Computed values

1. Cu3Au-type PdAu<sub>3</sub> (1 1 1) surface, film 9.3 angstroms in thickness: PET-MAD-S 1.6 (machine-learned potential) specific surface energy 1.07 J/m²
2. Al<sub>3</sub>Co (1 1 1) surface (Pm-3m, #221), film 10.8 angstroms in thickness: DFT-PBE (remark: doubtful: it includes the strain energy of another functional's geometry) specific surface energy 0.69 J/m²
3. NbW2CrP2 (P4mm), (110) surface, 6.8 Å film: DFT-PBEsol (remark: doubtful: it includes the strain energy of another functional's geometry) specific surface energy 2.12 J/m²
4. InGaNAs (11-20) surface (R3m, #160), film 3.7 angstroms in thickness: DFT (r2SCAN) (remark: doubtful: it includes the strain energy of another functional's geometry) specific surface energy 0.01 J/m²
5. ordered Sc<sub>0.5</sub>Ga<sub>0.25</sub>Al<sub>0.25</sub>N (1 1 0) surface (P4/mmm, #123), film 10.8 angstroms in thickness: DFT-PBEsol specific surface energy 1.08 J/m²
6. Ru (Fm-3m), (111) surface, 10.9 Å film: r2SCAN+rVV10 specific surface energy 2.99 J/m²
7. ScGaAlN<sub>3</sub> (0 1 0) surface (Imm2, #44), film 6.5 angstroms in thickness: RPBE (remark: doubtful: it includes the strain energy of another functional's geometry) specific surface energy 0.66 J/m²
8. C49 HfSi2 (Cmcm), (001) surface, 5.5 Å film: DFT (r2SCAN) (remark: doubtful: it includes the strain energy of another functional's geometry) specific surface energy 1.73 J/m²
9. MoPt2-type VNi<sub>2</sub> (0 0 1) surface, film 15.0 angstroms in thickness: PET-OMAD-S (machine-learned potential) specific surface energy 2.76 J/m²
10. K5Sr2Bi3 (I4/mmm), (100) surface, 11.5 Å film: PET-OMat-S (machine-learned potential) specific surface energy 0.27 J/m²
11. Hf2TiN3 (Immm), (001) surface, 18.7 Å film: MACE-MPA-0 (machine-learned potential) specific surface energy 2.46 J/m²
12. wolframite-type MgWO<sub>4</sub> (0 0 1) surface, film 9.9 angstroms in thickness: DFT-PBEsol specific surface energy 1.23 J/m²
13. YAgF<sub>4</sub> (11-20) surface (R-3m, #166), film 7.9 angstroms in thickness: SevenNet-l3i5 (machine-learned potential) specific surface energy 0.42 J/m²
14. body-centered cubic W (1 1 1) surface, film 6.4 angstroms in thickness: DFT-PBEsol specific surface energy 4.05 J/m² [measured: W (Im-3m): mean surface energy 2.9 J/m²]
15. PtPdGe<sub>2</sub> (0 1 0) surface (Pmc2<sub>1</sub>, #26), film 12.3 angstroms in thickness: DFT-PBEsol specific surface energy 1.87 J/m²
16. ZrTiSi2 (Pmn21), (100) surface, 3.7 Å film: DFT-PBEsol (remark: doubtful: it includes the strain energy of another functional's geometry) specific surface energy 2.12 J/m²